methylated amorphous SiO2 with 2.8 Si-CH3/nm² and 1.4 OH/nm² (model of SiOCH), reaction O-H* + Ru(PhEt)(Et-chd) → O-Ru(PhEt)(Et-chd·H)* (Ru(PhEt)(Et-chd) = (1-ethyl-1,4-cyclohexadiene)(ethylbenzene)ruthenium), A = 1.45 nm², P = 10 Pa
functional: transition-state theory on r2SCAN+rVV10
remark: this method missed its lab check on sticking probabilities; a lower path may exist; one patch of a glass that a learned potential made; the product can fall back, so it assumes a further step that takes 1 s; the slab may have a lower form; with estimated vibrations
log10 of net reaction events per site per second at 150 °C, disregarding competing reactions: -10.3
log10 of net reaction events per site per second at 250 °C, disregarding competing reactions: -11.4
log10 of net reaction events per site per second at 350 °C, disregarding competing reactions: -12.1
log10 of net reaction events per site per second at 450 °C, disregarding competing reactions: -12.7